formula	space group	case	theory	result
orthorhombic Ag₂CuSbSe₄	Amm2, No. 38	-	DFT-HSE06	density of states within about 0.4 eV of the Fermi level 0.357 states/eV per atom
monoclinic ScIn₂SiS₂	C2/c, No. 15	at 1 GPa	revTPSS	density of states within about 0.4 eV of the Fermi level 0.267 states/eV per atom
orthorhombic Ag₂InSbSe₄	F222, No. 22	-	DFT-HSE06	density of states within about 0.4 eV of the Fermi level 0.173 states/eV per atom
NbPdSi	Pnma	-1% uniaxial strain along [100]	DFT-PBEsol	density of states within about 0.4 eV of the Fermi level 0.577 states/eV per atom; energy relative to the unstrained cell 0.934 meV/atom; uniaxial stress, positive in tension -1.976 GPa
trigonal NbSi₇C₈	P3m1, No. 156	-	revTPSS	density of states within about 0.4 eV of the Fermi level 0.133 states/eV per atom
Mg2Hf2SbAs	Cmcm	+0.5% biaxial strain in the (001) plane	r2SCAN-L	density of states within about 0.4 eV of the Fermi level 0.425 states/eV per atom
tetragonal W₂Ru₆SiGe₃	I4mm, No. 107	-	TM	density of states within about 0.4 eV of the Fermi level 0.478 states/eV per atom
tetragonal intermetallic Fe₅Pb	P4/mmm, No. 123	spins alternating (110) planes	DFT-HSE06	density of states within about 0.4 eV of the Fermi level 0.397 states/eV per atom; largest spin moment on one atom 3.119 μB